Cl-decorated Σ17 [001](530) symmetric tilt GB of bcc-Mo, substituting for Mo, 1.15 solute atoms per nm² by LAK + Landauer transport (remark: the same calculation in r2SCAN missed its lab check on pure metals' clean boundaries; may not be converged) => ΔRA relative to the clean boundary 0.022 fΩ m², RA product 0.958 fΩ m², R̄ 52.6 %, Landauer–Büttiker conductance per unit area 0.5483 ×10¹⁵ S/m²
O guest atom in an interstitial hole of the asymmetric 64° (8 -9 1 12)/(3 2 -5 -18) grain boundary of A3 (hcp) Ru, site ranked 30 of 159 from the most stable by a learned potential, 0.8 solute atoms per nm² by PBEsol + Landauer transport (remark: the same calculation in r2SCAN missed its lab check on pure metals' clean boundaries) => ΔRA relative to the clean boundary 0.026 fΩ m², RA product 0.718 fΩ m², mean electron reflection probability for incidence from the (8 -9 1 12) grain 54.3 %, mean electron reflection probability for incidence from the (3 2 -5 -18) grain 56.1 %, Landauer–Büttiker conductance per unit area 0.7693 ×10¹⁵ S/m²
grain-boundary Ti in fcc Cu (Σ13 symmetric tilt, plane (431), axis [-111]), substituting for Cu, 3.07 solute atoms per nm² by r²SCAN + Landauer transport (remark: this method missed its lab check on pure metals' clean boundaries; may not be converged) => ΔRA relative to the clean boundary 0.344 fΩ m², RA product 0.485 fΩ m², R̄ 35.9 %, Landauer–Büttiker conductance per unit area 0.7403 ×10¹⁵ S/m²